Crystal	Case	Theory	Remark	Binding energy to the wall (positive if they attract) [eV]
substitutional Si on the Hf site with a paired O vacancy at the 180° domain boundary on the (010) plane in polar Pca2₁ Hf₀.₅Zr₀.₅O₂	unchanged tetragonal pattern, no offset of the polar layers, alternating (001) cation layers, defect complex of charge 0 at (0, 0, 0) and (0.25, -0.25, 0.25) in the nonpolar parent's unit cell, 3-coordinated O site, one complex per 53 Å² of domain wall	r2SCAN on r2SCAN+rVV10 geometries	not checked against measurements; the defect partly reverses its neighbours; the wall slides freely from some places	0.681